GaB2Sb3 [Imm2, No. 44] by HSE06 -> volume 21.1 Å³ per atom
Rb2HfCl4Br2 [C2/m] by r2SCAN -> volume 31.0 Å³ per atom
Co6Mg3Al2Si [Immm, No. 71], P = 3 GPa by r2SCAN -> volume 11.6 Å³ per atom
WIr2Ga [P4/mmm, No. 123] by r2SCAN -> volume 14.4 Å³ per atom